Computed values

crystal & case & functional & remark & isotropic ²⁹Si hyperfine coupling a [MHz] & axial ²⁹Si hyperfine coupling b (A∥ = a + 2b) [MHz] \\
\hline
c-Si & substitutional beryllium, charge -1, spin 1/2, about Cs symmetry, nucleus: Si with 4 Si at 2.36 to 2.38 Å, 5.78 Å from the atom with the most spin, mean of 2 alike & r2SCAN on HSE06 geometries & probably depends on the cell's size; the isotropic part lacks core polarization & -13.4 & -4.54 \\
4H-SiC & tantalum substitutional on silicon, 4H polytype, charge -1, spin 1, on the quasi-cubic site of Si, about C3v symmetry, nucleus: Si with 4 C at 1.86 to 1.91 Å, 3.31 Å from the atom with the most spin, mean of 3 alike & r2SCAN on HSE06 geometries & the isotropic part lacks core polarization & -23.1 & -0.72 \\